Computed values

formula; space group; case; method; remark; result; experimental value
TlBa₂O₄; I4/mmm; -; DFT-r2SCAN; -; E_f -1.92 eV/atom; -
TlCu₂SbS₄; Ama2; temperature: 300; DFT-r2SCAN; -; "largest principal value of the r2SCAN BTE lattice thermal conductivity tensor at 300 K 0.62 W/mK; average lattice thermal conductivity κ_L at 300 K without isotope scattering (Boltzmann transport equation, r2SCAN) 0.58 W/mK; fractional four-phonon contribution to the inverse lifetime of heat-carrying phonons at 300 K from Boltzmann transport theory at the r2SCAN level 20.9 %; phonon mean free path at which the normalized cumulative κ_L reaches 0.5 (BTE with r2SCAN, T = 300 K) 27.5 nm; lattice thermal conductivity κ_a at 300 K from r2SCAN BTE calculations 0.62 W/mK; lattice contribution to the thermal conductivity along b at 300 K (Boltzmann transport, r2SCAN meta-GGA) 0.54 W/mK"; -
Li2MgSe2; P3m1; bands: hse06, direction: fastest, kelvin: 300, field: 100, length: 50; ensemble Monte Carlo (on r2SCAN's valleys corrected by HSE06); with the atoms held under strain; "mean electron velocity over the first 50 nm of travel (E = 100 kV/cm) 1.18 10⁷ cm/s; longitudinal electron mobility (∥ E, Monte Carlo) 180 cm2/V·s"; -
LiVO3; Pbcn; -; a fit to the RPA's screening (on r2SCAN's bands); -; range-separation parameter 1.34 Å⁻¹; -
cubic K₂Sn₂O₃; -; -; r2SCAN+rVV10; -; "shear elastic modulus 21 GPa; E-modulus 50 GPa"; -
Ba₂AuP; Fm3̄m; -; DFT-r2SCAN; -; "shear elastic modulus 23 GPa; E-modulus 59 GPa"; -
(110)-oriented B1 indium monoarsenide surface; -; -; DFT-r2SCAN; -; workfunction 4.51 eV; InAs (F-43m): work function 4.9 eV (single crystal, (110) face, cleaved facet)
(011̄5)-oriented NaTeO₃ surface; R3; -; DFT-r2SCAN; -; γ_surf 0.39 J m-2; -
Tc9Ni; Amm2; -; DFT-r2SCAN; -; r2SCAN resistivity of a square wire of width 8 nm at 300 K 50.8 μΩ cm; -
Sr₆Ca₂YO₉; P3̄1m; -; r2SCAN+rVV10; -; V/N 15.7 Å^3/atom; -
InSn₅Sb₆; P3m1; -; r2SCAN+rVV10; -; "shear elastic modulus 28 GPa; E-modulus 71 GPa"; -
Cu₂InBSe₄; I4̄; -; DFT-HSE06; -; calculated minimum direct band gap 1.72 eV; -
Cu2GaBS4; Pna21; (010) surface; DFT-r2SCAN; -; γ_surf 0.45 J m-2; -
(112̄)-oriented gamma-elemental sulfur surface; -; -; r2SCAN+rVV10; -; γ_surf 0.12 J m-2; -
Be₂SiS₄; P2₁; -; r2SCAN+rVV10; -; E_f -0.99 eV/atom; -
(110)-oriented ZnAlON surface; Pna2₁; -; DFT-r2SCAN; -; γ_surf 1.39 J m-2; -
chalcopyrite-type BeSiP₂; -; -; r2SCANh; -; calculated band gap 1.93 eV; -
Dy₃Er₃Pb₂B₂; R3̄m; -; Meep, on r2SCAN; -; "wire-grid polarizer extinction ratio at 365 nm 41.9 dB; 365 nm transmittance as a wire-grid polarizer 63 %"; -
As3Se2; R-3m; -; DFT-r2SCAN; -; "spin polarization of the current (negative for minority spin) 0.00 %; ħω_p (minimum over directions) 4.41 eV; largest principal value of the plasma frequency tensor 5.24 eV; resistivity–mean free path product 14.4 10⁻¹⁶ Ω m²; resistivity × electron MFP, best axis 13.2 10⁻¹⁶ Ω m²; ρ × λ (worst-case axis) 17.8 10⁻¹⁶ Ω m²"; -
ordered Ga₀.₆Al₁.₄Se₃; Cc; -; DFT-r2SCAN; -; "shear elastic modulus 23 GPa; E-modulus 56 GPa"; -
thulium oxide iodide; P4/nmm; temperature: 300; Boltzmann equation in r2SCAN+rVV10; -; "r2SCAN BTE lattice thermal conductivity at 300 K, averaged over x, y and z 6.01 W/mK; minimum over directions of the lattice thermal conductivity κ_l at 300 K from r2SCAN Boltzmann transport 0.65 W/mK; r2SCAN Boltzmann-transport lattice thermal conductivity anisotropy (highest/lowest direction) at 300 K 13.29; r2SCAN Boltzmann-equation mean phonon linewidth relative to frequency at 300 K 1.70 %; relative coherence contribution to the lattice thermal conductivity at 300 K (BTE, r2SCAN) 2.00 %"; -
Mg2Ta3In3Bi7; P4/nmm; -; DFT-r2SCAN; -; bulk modulus B_0 33 GPa; -
Ti3Po2O10; C2/c; -; DFT-r2SCAN; -; net magnetization 0.00 μB per atom; -
VWO₄; P2/c; -; r2SCANh; -; E_f -2.47 eV/atom; -